DFT (r2SCAN) predicts that a Ga atom (neighbours O at 1.85, 1.86, 1.86 and 1.86 Å; nearest metal In at 2.97 Å; 3.5 Å from the defect) at an O vacancy holding one H (charge 0; as H on metal; the missing O was bonded to 1 In, 1 Ga and 1 Zn; nearest metals In at 2.1 Å, Zn at 2.1 Å, Ga at 3.0 Å, Ga at 3.5 Å and Zn at 3.7 Å) in InGaZnO4 in a low-density amorphous state at 4.75 g/cm³ (remark: not checked against measurements; a learned potential made the glass; this method's Ga and In couplings were 30 to 70% too small in two measured radicals; the isotropic part lacks core polarization; this form is never the stable one in HSE06) has a ⁶⁹Ga isotropic HFC constant of 55.8 MHz, a principal hyperfine parameter A_ii(⁶⁹Ga), smallest by absolute value of 54.7 MHz, a gallium-69 principal hyperfine parameter A of intermediate magnitude of 55.9 MHz and a largest-magnitude principal value of the ⁶⁹Ga hyperfine tensor of 56.8 MHz.

PBEsol on HSE06 geometries predicts that Y at the Zr position next to Cl at the O position (Y_Zr–Cl_O) in m-zirconium(IV) oxide (-1 charge state, spin-1/2, at the O site with 3 Zr neighbors at an average distance of 2.09 Å, near-C1 symmetry) has a total spin-up minus spin-down population of the Cl atoms of 0.01 electrons, a total spin-up minus spin-down population of the O atoms of 0.30 electrons, a total spin-up minus spin-down population of the Y atoms of 0.00 electrons and a total spin-up minus spin-down population of the Zr atoms of 0.68 electrons.

LAK on r2SCAN geometries predicts that an O atom (bonded to 4 In; 3.52 Å from the defect) at two interstitial H from a split H2 (charge 0; as one H on metal and a hydroxyl; the metals nearest to either H are In at 1.9 Å, In at 2.1 Å, In at 2.6 Å, In at 2.6 Å and In at 3.1 Å) in amorphous form of In2O3 (remark: such values missed their lab check; a learned potential made the glass; includes a lasting rearrangement of the glass) has a ¹⁷O quadrupolar coupling constant C_Q of -2.98 MHz.

HSE06 on r2SCAN+rVV10 geometries gives Hf0.5Zr0.5O2:(Sc,H) in the polar Pca2₁ phase, 6.25% cation-site Sc and 3.12% anion-site H (0 GPa, one Hf15Zr15Sc2O62H2 quasirandom supercell, lowest of the unconstrained ferroelectric switching paths found, 32 formula units) a calculated bandgap energy (at the transition state) of 5.51 eV.

DFT (r2SCAN) predicts that Co on Zn's site in ZnTe in F-43m (net spin 3 μB at charge 0 and 2 μB at charge -1) (remark: such barriers missed their lab check, and real ones can be far lower) has a Marcus barrier for electron capture in charge state 0 of 0.36 eV, a classical barrier for hole capture at charge state -1 (configuration-coordinate diagram) of 1.92 eV and a nonradiative hole capture barrier in the Marcus approximation, charge state -1 before capture of 1.73 eV.

HSE06 on r2SCAN geometries predicts that an O atom (bonded to 2 In and 2 Zn; 2.74 Å from the defect) at an O vacancy with one H 3.1 Å away (charge -1; as H on metal; the missing O was bonded to 1 In, 1 Ga and 2 Zn; the metals nearest to the vacant site are In at 1.7 Å, In at 2.1 Å, Zn at 2.2 Å, Ga at 2.7 Å and Zn at 3.2 Å) in amorphous oxide with a metal composition of In:Ga:Zn = 1:1:2 (remark: such values missed their lab check; a learned potential made the glass; metals trap two of the electrons, and in HSE06 such forms are almost never as stable as charge +1; includes a lasting rearrangement of the glass) has a ¹⁷O quadrupolar coupling constant C_Q of -2.88 MHz.

r2SCAN ΔSCF on r2SCAN+rVV10 geometries gives a Cl atom (bonded to Ti of the surface; one of 3 alike) of reacted WCl6 (split into Cl3W (on Si and Ti) and 3 × Cl (on Ti)) on clean C54-TiSi2(001) (adsorption density 0.64 nm⁻²) (remark: not checked against measurements; the thin slab distorts; the surface is metastable, as it has a lower form; other products may be lower) a Cl 2p3/2 BE shift (after adding the work function of the surface without adsorbates, reference: Cl attached to W in WCl6 vapor) of -4.07 eV, a Cl 2p3/2 BE shift, initial-state part (adsorbate-free surface WF added, reference: Cl bonded to W in gas-phase WCl6) of -2.19 eV and a Cl 2p3/2 BE shift due to final-state effects, referenced to Cl bound to W in WCl6 vapor (WF of the adsorbate-free surface added to the BE) of -1.88 eV.

ωB97M-V/C-PCM//B3LYP-D4 predicts that the reaction in which HF, acting with the H3O⁺ cation, splits the Ti–O bond of TiF3–OSi(OH)3 (a cluster model of titanium silicate) in water (3 additional explicit water molecules, 1 M preassociated etchant, incoming ligand binds to the metal first) (remark: this method missed its lab check; includes the metal's uptake of water; the metal may hold too few waters; forms with a further bridge, which can be much lower, were left out) has a relative Gibbs energy of the post-reaction complex (25 °C, separated reactants as zero) of -42.7 kJ/mol.

LAK on r2SCAN geometries predicts that an O atom (bonded to 2 In and 2 Zn; 3.61 Å from the defect) at an O vacancy (charge +2; the missing O was bonded to 2 In and 1 Zn; nearest metals Zn at 2.3 Å, In at 2.5 Å, In at 2.9 Å, Zn at 3.2 Å and In at 3.2 Å) in amorphous ternary oxide containing indium and zinc in a mole ratio of 5 to 1 (remark: such values missed their lab check; a learned potential made the glass) has a ¹⁷O quadrupolar coupling constant C_Q of 1.88 MHz.

DFT (r2SCAN) predicts that O impurity diffusion in bulk bcc-Ta (remark: this method missed its lab check) has an activation energy for diffusion (including any defect formation energy) of 1.07 eV.

DFT (r2SCAN) predicts that interstitial Mo in amorphous ZrSiO4 (q = +1, ensemble mean over amorphous models, lowest-energy site in each) (remark: a learned potential made the glass) has a net Bader charge of Mo of 1.16 e and a total spin moment of the cell of 3 μ_B.

LAK on r2SCAN geometries predicts that Sb-site-doped InSb (F-43m) with 4.5×10²⁰ N atoms per cm³ (3.12% of that sublattice) (ordered neutral dopants, r2SCAN+rVV10 lattice parameters of the pristine host, spin-orbit coupling neglected) (remark: not checked against measurements; the doped cell's gap is inverted; the doped cell is a semimetal) has an E_V(doped) − E_V(undoped) with the host cores aligned of -0.034 eV, a valence-band-edge spectral weight after doping of 92 %, a N contribution to the valence band maximum of 1.0 %, an E_C(doped) − E_C(undoped) with the host cores aligned of -0.585 eV, a conduction-band-edge spectral weight after doping of 58 % and a N character of the CBM of 3.6 %.